First-principles data

crystal & system & method & remark & d_min(O–Zr) [Å] & longest O-Zr bond distance [Å] & r(O_surf–Mg_ads) [Å] \\
\hline
hydroxylated (-111) surface of monoclinic ZrO2 with 4.5 bridging OH groups per nm² & surface O atom (bonded to 3 Zr, and to Mg of the adsorbate; 0.8 Å below the adsorbate-free surface's top heavy atom) beside intact adsorbed MgCp2, coverage 0.75 per nm² & r²SCAN+rVV10 & partly dissociated, with a bond stretched by over 18%; a bond of the surface opens & 2.21 & 2.27 & 2.10 \\